First-principles data

hexagonal YTeF in P6₃/mmc, #194 by SevenNet-0 (machine-learned potential) (remark: without LO-TO splitting) -> ω_max(Γ) 415 cm^-1
Sc2TiZnN in P4/mmm by PET-OMat-S (machine-learned potential) (remark: without LO-TO splitting) -> ω_max(Γ) 555 cm^-1
HfZrAg in I4mm by DFT (r2SCAN) (remark: without LO-TO splitting) -> ω_max(Γ) 190 cm^-1
monoclinic ordered In₀.₆Al₀.₄As in C2/m, #12 by PET-OMat-S (machine-learned potential) (remark: without LO-TO splitting) -> ω_max(Γ) 212 cm^-1
orthorhombic Ru₄Zr₂TaGe₂Si₂ in Immm, #71 by PET-OMAD-S (machine-learned potential) (remark: without LO-TO splitting) -> ω_max(Γ) 443 cm^-1
rhombohedral TiCaH₆ in R3̄m, #166 by PET-MAD-S 1.6 (machine-learned potential) (remark: without LO-TO splitting) -> ω_max(Γ) 1613 cm^-1
rhombohedral AlIn₆As₆Sb in R3m, #160 by SevenNet-l3i5 (machine-learned potential) (remark: without LO-TO splitting) -> ω_max(Γ) 279 cm^-1
trigonal Sn₄Pd₃Co in P3̄m1, #164 by DFT-PBEsol (remark: without LO-TO splitting) -> ω_max(Γ) 237 cm^-1
monoclinic MnCu₄Si₂S₇ in C2, #5 by MACE-MPA-0 (machine-learned potential) (remark: without LO-TO splitting) -> ω_max(Γ) 490 cm^-1
trigonal ordered PbZnS₁.₇₅Se₀.₂₅ in P3m1, #156 by MACE-MPA-0 (machine-learned potential) (remark: without LO-TO splitting) -> ω_max(Γ) 300 cm^-1
monoclinic ordered CdHf₀.₅Zr₀.₅N₂ in P2/m, #10 by hybrid DFT (HSE06) (remark: without LO-TO splitting) -> ω_max(Γ) 639 cm^-1
SrMg2Hg6 in Immm by MACE-MPA-0 (machine-learned potential) (remark: doubtful: it relaxed to a cell whose proportions differ from the given one's by over 8%; without LO-TO splitting) -> ω_max(Γ) 177 cm^-1
USb in Pm-3m by SevenNet-l3i5 (machine-learned potential) (remark: without LO-TO splitting) -> ω_max(Γ) 135 cm^-1
PtIn4 in Im-3m by PET-OMat-S (machine-learned potential) (remark: without LO-TO splitting) -> ω_max(Γ) 173 cm^-1
trigonal Al₃ScS₄F₄ in P3m1, #156 by rVV10 (remark: without LO-TO splitting) -> ω_max(Γ) 759 cm^-1
rhombohedral ordered Hg₀.₅Zn₀.₅S₀.₅Se₀.₅ in R3m, #160, +3% (0001) biaxial strain by Stillinger-Weber (force field) (remark: without LO-TO splitting) -> ω_max(Γ) 405 cm^-1
trigonal Al₂GaScO₆ in P3̄m1, #164 by DFT-PBEsol (remark: without LO-TO splitting) -> ω_max(Γ) 753 cm^-1
rhombohedral Ni₂Fe₂Mn₃ in R3m, #160 by MEAM (force field) (remark: without LO-TO splitting) -> ω_max(Γ) 253 cm^-1
trigonal GaSrSiH in P3m1, #156 by hybrid DFT (HSE06) (remark: without LO-TO splitting) -> ω_max(Γ) 1151 cm^-1
Sc5HfMn4 in P4/mmm by PET-OMat-S (machine-learned potential) (remark: doubtful: it relaxed to a cell whose proportions differ from the given one's by over 8%; without LO-TO splitting) -> ω_max(Γ) 200 cm^-1
monoclinic CrSc₃N₄ in P2/c, #13 by PET-OMat-S (machine-learned potential) (remark: not the ground state; without LO-TO splitting) -> ω_max(Γ) 645 cm^-1
hexagonal ordered Ta₀.₅Nb₀.₅C in P6̄m2, #187, at 5 GPa by DFT-PBEsol (remark: without LO-TO splitting) -> ω_max(Γ) 760 cm^-1
CsH3Cd2S2O10 in C2/m by DFT-PBEsol (remark: without LO-TO splitting) -> ω_max(Γ) 3528 cm^-1
rhombohedral SnU in R3̄m, #166, ε_[0001] = +2.4%, uniaxial by SOGGA (remark: without LO-TO splitting) -> ω_max(Γ) 142 cm^-1
monoclinic Y₆As₂P₃Te in C2/m, #12 by DFT-PBEsol (remark: without LO-TO splitting) -> ω_max(Γ) 310 cm^-1
Pt2NiAl4 in R-3m by DFT-PBEsol (remark: without LO-TO splitting) -> ω_max(Γ) 337 cm^-1
monoclinic VTa₇C₄ in Pm, #6 by PET-MAD-S 1.6 (machine-learned potential) (remark: without LO-TO splitting) -> ω_max(Γ) 702 cm^-1
orthorhombic Hg₃PbSe₃Te in Pmm2, #25 by PET-OMAD-S (machine-learned potential) (remark: without LO-TO splitting) -> ω_max(Γ) 162 cm^-1
monoclinic Cd₄Sr₃Si₂ in C2/m, #12 by PET-MAD-S 1.6 (machine-learned potential) (remark: without LO-TO splitting) -> ω_max(Γ) 253 cm^-1
monoclinic SnZnCu₂S₂Se₂ in C2, #5 by PET-OMAD-S (machine-learned potential) (remark: without LO-TO splitting) -> ω_max(Γ) 317 cm^-1
monoclinic ordered AuGaTe₀.₂₅Se₁.₇₅ in Pm, #6 by SevenNet-l3i5 (machine-learned potential) (remark: without LO-TO splitting) -> ω_max(Γ) 246 cm^-1
cubic Ni₇Rh in Fm3̄m, #225 by DFT-PBEsol (remark: without LO-TO splitting) -> ω_max(Γ) 314 cm^-1